Calculated properties

According to r2SCAN+rVV10, the band of the N-C stretch of CH3 bonded to N (mixed with the N-C stretch of CH2 bonded to C and N; C-C stretch of CH3 bonded to C; the higher in wavenumber of 2 such; one mode per cell) at the reacting site after the step N-H* + Hf(NEtMe)4 → N-Hf(NEtMe)3* + HNEtMe on alpha-cristobalite SiO2 (101) surface carrying 4.9 × 10¹⁴ NH2/cm² (1.6 nm² cell) (remark: not checked against measurements; one of several forms of this termination; the product may have lower forms) has an infrared intensity (per cell, field normal to the surface) of 5.8 km/mol.